PET-OMAD-S (machine-learned potential) gives BaSrTi2O6 (space group P4/mmm) (+1.2% uniaxial strain along [100]) an E(ε) − E(0) of 1.507 meV atom⁻¹ and a uniaxial tensile stress (negative in compression) of 3.289 GPa.

DFT (PBEsol) gives Hf₃Zr₂O₁₀ (space group I4/mmm) (+1.5% biaxial strain parallel to (001)) an E(ε) − E(0) of 8.950 meV atom⁻¹ and an average of the two in-plane principal stresses (tension taken as positive) of 9.171 GPa.

DFT (PBE) gives cubic diamond (carbon) (+0.75% biaxial strain parallel to (111)) an E(ε) − E(0) of 2.321 meV atom⁻¹ and an average of the two in-plane principal stresses (tension taken as positive) of 8.951 GPa.

PET-MAD-S 1.6 (machine-learned potential) predicts that Ba2ZrTiO6 (space group P4/mmm) (+1% biaxial strain in the (110) plane) has an E(ε) − E(0) of 2.831 meV atom⁻¹ and an average of the two in-plane principal stresses (tension taken as positive) of 3.231 GPa.

GFN1-xTB (tight binding) gives hexagonal diamond Sn (space group P63/mmc) (-2% biaxial strain in the (11-20) plane) an E(ε) − E(0) of 7.830 meV atom⁻¹ and an average of the two in-plane principal stresses (tension taken as positive) of -1.726 GPa.

DFT (PBEsol) predicts that t-zirconia (-0.5% biaxial strain parallel to (001)) has an E(ε) − E(0) of 1.134 meV atom⁻¹ and an average of the two in-plane principal stresses (tension taken as positive) of -2.894 GPa.

CHGNet 0.3.0 (machine-learned potential) predicts that HfTi₂Nb₃C₅N (space group Cm) (+6.75% shear, axes [001] and [010]) has an E(ε) − E(0) of 17.12 meV atom⁻¹ and a τ of 7.563 GPa.

PET-OMat-S (machine-learned potential) predicts that NaTiSSe (space group Pmm2) (+1% biaxial strain parallel to (001)) has an E(ε) − E(0) of 0.631 meV atom⁻¹ and an average of the two in-plane principal stresses (tension taken as positive) of 0.375 GPa.